Computed values

DFT (PBE) predicts that a (001) slab of fcc metallic silver (d_slab = 16.2 Å) has a density of states within about 0.2 eV of the Fermi energy of 0.255 states/eV per atom.
DFT (PBE) gives a sheet of manganese iron selenide MnFeSe2 (space group P-4m2, tetragonal) (4-layer) a density of states within about 0.2 eV of the Fermi energy of 0.745 states/eV per atom, a spin polarization around the Fermi energy of 14.09 % and a largest on-site spin moment of 2.075 μB.
DFT-LDA gives hexagonal trirubidium arsenide (remark: doubtful) a density of states within about 0.2 eV of the Fermi energy of 0.111 states/eV per atom.
r2SCAN meta-GGA gives a (11-20) slab of hafnium niobium nitride HfNbN2 (space group P-3m1, trigonal) (d_slab = 6.0 Å) a density of states within about 0.2 eV of the Fermi energy of 0.565 states/eV per atom.
revPBE gives a (10-10) film of Sc2In (about 9 Å thick) a density of states within about 0.2 eV of the Fermi energy of 0.918 states/eV per atom.
DFT-LDA predicts that a (001) slab of intermetallic FeCo2Pd2 (space group C2/m, monoclinic) (d_slab = 10.4 Å) has a density of states within about 0.2 eV of the Fermi energy of 1.013 states/eV per atom, a spin polarization around the Fermi energy of -70.89 % and a largest on-site spin moment of 2.846 μB.
DFT (PBE) gives a (101) slab of YB2C2 (space group P4/mbm, tetragonal) (d_slab = 5.8 Å) a density of states within about 0.2 eV of the Fermi energy of 0.335 states/eV per atom.
r2SCAN meta-GGA gives a sheet of PbSi3C3Sn (space group P3m1, trigonal) (1L) (remark: doubtful: the k-mesh, or the interpolation on it, may be too coarse) a density of states within about 0.2 eV of the Fermi energy of 0.199 states/eV per atom.
DFT (PBE) predicts that a (111) film of intermetallic LiCd (approx. thickness 8 Å, In instead of the outermost Cd) has a density of states within about 0.2 eV of the Fermi energy of 0.434 states/eV per atom.
DFT (PBE) predicts that a (0001) slab of tin germanide SnGe (space group R-3m, rhombohedral) (21.2-Å-thick slab passivated with hydrogen) (remark: doubtful) has a density of states within about 0.2 eV of the Fermi energy of 0.030 states/eV per atom.
AM05 predicts that bcc elemental chromium has a density of states within about 0.2 eV of the Fermi energy of 0.678 states/eV per atom and an average Fermi velocity of 5.387 10⁵ m/s.
DFT (PBEsol) predicts that a (10-10) slab of 1T-lithium titanium disulfide (d_slab = 8.8 Å) has a density of states within about 0.2 eV of the Fermi energy of 0.440 states/eV per atom.
r2SCAN meta-GGA predicts that the (100) surface of Ba3LaAs2 (space group Immm) (9.3 Å film) (remark: doubtful) has a density of states within about 0.2 eV of the Fermi energy of 0.654 states/eV per atom.
DFT-LDA gives a (100) slab of intermetallic PtNiAl2 (space group Pmn21, orthorhombic) (d_slab = 8.2 Å) a density of states within about 0.2 eV of the Fermi energy of 0.417 states/eV per atom.
rVV10 gives HfTaSe2Te2 (space group Pm) a density of states within about 0.2 eV of the Fermi energy of 0.455 states/eV per atom.
r2SCAN meta-GGA gives a (11-20) slab of intermetallic Cu5Zn2 (space group R-3m, rhombohedral) (d_slab = 3.9 Å) a density of states within about 0.2 eV of the Fermi energy of 0.352 states/eV per atom.
r²SCAN+rVV10 gives epsilon-Cu3Sn (space group Pmmn, orthorhombic) a density of states within about 0.2 eV of the Fermi energy of 0.257 states/eV per atom.
DFT (PBEsol) gives a (001) slab of fcc titanium (d_slab = 16.2 Å) a density of states within about 0.2 eV of the Fermi energy of 1.928 states/eV per atom.
DFT (PBEsol) predicts that a (100) slab of tellurium (Te) (space group Cmmm, orthorhombic) (d_slab = 6.8 Å) (remark: doubtful) has a density of states within about 0.2 eV of the Fermi energy of 0.362 states/eV per atom.
DFT (PBE) gives the (110) surface of TiHfCN (space group P4/mmm) (4.4 Å film) a density of states within about 0.2 eV of the Fermi energy of 0.351 states/eV per atom.
DFT (PBEsol) predicts that a (100) slab of GaAl2N2As (space group I-4m2, tetragonal) (d_slab = 8.4 Å) has a density of states within about 0.2 eV of the Fermi energy of 0.092 states/eV per atom.
LDA (VWN) predicts that the (111) surface of L12 Pd3Fe (space group Pm-3m) (4.5 Å film) has a density of states within about 0.2 eV of the Fermi energy of 1.088 states/eV per atom, a spin polarization around the Fermi energy of -56.46 % and a largest on-site spin moment of 3.302 μB.
DFT (PBEsol) gives a (001) slab of gallium aluminum arsenide GaAl2As3 (space group Immm, orthorhombic) (d_slab = 11.2 Å) a density of states within about 0.2 eV of the Fermi energy of 0.388 states/eV per atom.
DFT-LDA gives a (111) slab of L12 TiPt3 (d_slab = 4.5 Å) a density of states within about 0.2 eV of the Fermi energy of 1.137 states/eV per atom.
RPBE predicts that a (0001) slab of intermetallic Ag3Cd (space group P63/mmc, hexagonal) (d_slab = 7.2 Å) (remark: doubtful) has a density of states within about 0.2 eV of the Fermi energy of 0.279 states/eV per atom.
WC gives a (0001) slab of indium metal (In) (space group P63/mmc, hexagonal) (d_slab = 5.4 Å) a density of states within about 0.2 eV of the Fermi energy of 0.669 states/eV per atom.
DFT (PBE) gives a (100) slab of rutile molybdenum(IV) oxide (d_slab = 11.5 Å) a density of states within about 0.2 eV of the Fermi energy of 0.759 states/eV per atom, a spin polarization around the Fermi energy of 10.70 % and a largest on-site spin moment of 1.306 μB.
DFT (PBEsol) gives WP (space group P-6m2) a density of states within about 0.2 eV of the Fermi energy of 0.377 states/eV per atom and an average Fermi velocity of 6.888 10⁵ m/s.
DFT (PBEsol) predicts that the titanium nickel silicide TiNiSi2 (space group Pmn21, orthorhombic) has a density of states within about 0.2 eV of the Fermi energy of 0.346 states/eV per atom.
DFT (PBEsol) predicts that a (10-10) slab of hcp hafnium metal (space group P63/mmc, hexagonal) (d_slab = 10.9 Å) has a density of states within about 0.2 eV of the Fermi energy of 1.258 states/eV per atom.
DFT (PBE) predicts that MoNi3 (space group Pmmn) has a density of states within about 0.2 eV of the Fermi energy of 0.815 states/eV per atom.
DFT (PBE) gives the (101) surface of Rh2Cu (space group I4/mcm) (5.5 Å film) a density of states within about 0.2 eV of the Fermi energy of 1.794 states/eV per atom, a spin polarization around the Fermi energy of 0.03 % and a largest on-site spin moment of 0.184 μB.